Simulation summary

## amorphous InGaZnO_x (In/Ga/Zn molar ratio 1/3/2), Ga atom (neighbours O at 1.84, 1.86 and 1.91 Å; H at 1.60 Å; nearest metal Ga at 2.84 Å; 1.6 Å from the defect) at an O vacancy holding one H (charge +1; as H on metal; the missing O was bonded to 1 In and 3 Ga; nearest metals Ga at 1.6 Å, Ga at 2.3 Å, In at 2.4 Å, Ga at 2.5 Å and Ga at 3.1 Å)
HSE06 on r2SCAN geometries results
remark: such values missed their lab check; a learned potential made the glass
quadrupole coupling C_Q of ⁷¹Ga: 18.3 MHz
field-gradient asymmetry η: 0.64

## Ga₂O₃ (amorphous), Ga atom (bonded to 4 O; 3.54 Å from the defect) at an O vacancy holding two H (charge +2; as one H on metal and a hydroxyl; the missing O was bonded to 3 Ga; nearest metals Ga at 1.8 Å, Ga at 1.9 Å, Ga at 2.4 Å, Ga at 3.1 Å and Ga at 3.5 Å)
LAK on r2SCAN geometries results
remark: such values missed their lab check; a learned potential made the glass
quadrupole coupling C_Q of ⁷¹Ga: 33.5 MHz

## amorphous InGaZnO_x (In/Ga/Zn molar ratio 3/1/2), Ga atom (bonded to 4 O; 3.60 Å from the defect) at interstitial H (charge -1; as H on metal; nearest metals Zn at 1.8 Å, In at 1.9 Å, In at 2.8 Å, Zn at 3.1 Å and Ga at 3.3 Å)
LAK on r2SCAN geometries results
remark: such values missed their lab check; a learned potential made the glass; usually not the lowest form at this charge; the sign means little, as η is near 1
quadrupole coupling C_Q of ⁷¹Ga: 14.5 MHz

## non-crystalline Ga-Zn oxide of metal composition Ga:Zn = 1:1, Ga atom (neighbours O at 1.83, 1.88 and 1.90 Å; H at 1.56 Å; nearest metal Zn at 2.95 Å; 1.56 Å from the defect) at an O vacancy holding two H (charge +2; as one H on metal and a hydroxyl; the missing O was bonded to 2 Ga and 2 Zn; nearest metals Ga at 1.8 Å, Zn at 2.6 Å, Zn at 2.9 Å, Ga at 3.0 Å and Zn at 3.1 Å)
r²SCAN results
remark: such values missed their lab check; a learned potential made the glass
quadrupole coupling C_Q of ⁷¹Ga: -26.2 MHz
field-gradient asymmetry η: 0.08

## amorphous InGaZnO4, Ga atom (bonded to 4 O; 2.57 Å from the defect) at an O vacancy (charge +2; the missing O was bonded to 2 In and 1 Ga; nearest metals Ga at 2.1 Å, In at 2.5 Å, In at 2.5 Å, Ga at 2.6 Å and Ga at 3.3 Å)
LAK on r2SCAN geometries results
remark: such values missed their lab check; a learned potential made the glass
quadrupole coupling C_Q of ⁷¹Ga: 12.8 MHz

## amorphous In-Ga oxide (In:Ga = 1:2), Ga atom (bonded to 4 O; 3.68 Å from the defect) at an O vacancy (charge 0; the missing O was bonded to 2 In and 2 Ga; nearest metals Ga at 1.5 Å, In at 1.9 Å, In at 2.3 Å, Ga at 2.5 Å and Ga at 3.4 Å)
HSE06 on r2SCAN geometries results
remark: such values missed their lab check; a learned potential made the glass
quadrupole coupling C_Q of ⁷¹Ga: 18.5 MHz

## amorphous In-Ga-Zn oxide (In:Ga:Zn = 2:1:1), Ga atom (bonded to 4 O; 3.32 Å from the defect) at an O vacancy holding one H (charge -1; as H on metal; the missing O was bonded to 1 In, 1 Ga and 1 Zn; nearest metals In at 2.2 Å, In at 2.6 Å, Ga at 3.3 Å, Zn at 3.6 Å and Ga at 3.8 Å)
HSE06 on r2SCAN geometries results
remark: such values missed their lab check; a learned potential made the glass; it may ionize in a larger cell; metals trap two of the electrons, and in HSE06 such forms are almost never as stable as charge +1; includes a lasting rearrangement of the glass
quadrupole coupling C_Q of ⁷¹Ga: -20.5 MHz

## amorphous InGaZnO_x (In/Ga/Zn molar ratio 1/3/6), Ga atom (bonded to 4 O; 2.26 Å from the defect) at an O vacancy (charge +2; the missing O was bonded to 1 In, 1 Ga and 1 Zn; nearest metals Ga at 2.3 Å, Zn at 2.4 Å, In at 2.5 Å, Ga at 2.7 Å and Zn at 3.2 Å)
HSE06 on r2SCAN geometries results
remark: such values missed their lab check; a learned potential made the glass
quadrupole coupling C_Q of ⁷¹Ga: 15.1 MHz